With r²SCAN with HSE06 band edges, we obtain for a copper dopant on a dysprosium site in C-type Dy₂O₃ (lattice site of multiplicity 8 and Wyckoff letter a, bonded to 6 O, bond lengths averaging 2.28 Å) (remark: the carriers may be the host's own; a charge may not be stable; this method missed its lab check) a highest stable defect charge state of 2 e. Calculations on the reaction in which H₂O₂ in water oxidizes the aluminum–nitrogen bond of the AlN model cluster Al(OH)₂(H₂O)-NH₂ (3 extra explicit H2O, [etchant] = 1 M, multistep oxidation pathway) with B3LYP-D4/C-PCM (remark: this method missed its lab check; the metal has fewer neighbors than in many solids, so may react far more easily than its film; the metal may hold too few waters; ωB97M-V's barriers on metals are below measured ones) yield a Gibbs free energy increase at 25 °C between the two points that define the ωB97M-V barrier of 124.4 kJ/mol. With r²SCAN molecular dynamics, we obtain for one impact of a neutral 25 eV Kr atom on bare Mo(110) (incident along the normal, aimed at a point 0.1 Å from the highest Mo atom, on a line that passes 0.10 Å from Mo at the top and 1.47 Å from Mo 2.1 Å below the top, slab at 0 K) (remark: not checked against measurements; a longer run might end differently; one trajectory, not a mean) a final number of broken substrate bonds of 0.00. With HISS + one-dimensional multiphonon theory with HSE06 coupling, we obtain for a vacancy of O next to a vacancy of O in α-quartz SiO2 (space group P3221) (net spin 0 μB at charge 0 and 1 μB at charge -1, in a metastable form at charge 0) (remark: such values missed their lab check badly, and real capture can be far faster) a direct multiphonon electron capture cross-section at 300 K, charge state 0 of 2.1e-14 cm².